At the PBE0@PBE level, trigonal AlIn$_{2}$N$_{3}$ (P3m1) shows a computed widest gap near the Fermi level of 1.738 eV and a computed gap between filled and empty levels of 1.738 eV.
At the PBE level, neutral aluminum on the gallium site in tetragonal ordered CuAl$_{0.5}$Ga$_{0.5}$S$_{2}$ (I$\bar{4}$) (32-atom cell, from the pure elements) shows a defect formation energy of -0.94 eV.
At the PBE level, hexagonal SnNiLaH$_{2}$(11$\bar{2}$0) (P6$_{3}$/mmc) (6.7 Å film) shows a surface energy of 1.12 J/m2.
According to PBEsol, orthorhombic Zn$_{3}$Be$_{2}$O$_{5}$ (Imm2) has a computed band gap of 1.76 eV.
According to LAK, a 2D form of monoclinic PtSn$_{2}$ZrSe$_{8}$ (P2/m) (1 layer) (remark: doubtful: it includes the strain energy of another functional's geometry) has an energy of formation of -0.57 eV/atom.
At the HSE06@PBE level, a 2D form of rhombohedral Bi$_{2}$Te$_{3}$ (R$\bar{3}$m) (1 layer) shows an ionization energy of 5.61 eV. Experimentally, Bi2Te3 (R-3m) has an ionisation energy of 5.3 eV (photoemission threshold).
At the PBE level, tetragonal Cu$_{3}$Se$_{2}$(100) (P$\bar{4}$2$_{1}$m) (6.2 Å film) (remark: doubtful: it includes the strain energy of another functional's geometry) shows a surface energy of 1.09 J/m2.
At the r²SCAN+rVV10 level, a 2D form of rhombohedral Bi$_{3}$Se$_{4}$ (R$\bar{3}$m) (2 layers) (remark: doubtful) shows a cleavage energy of 0.28 J/m2.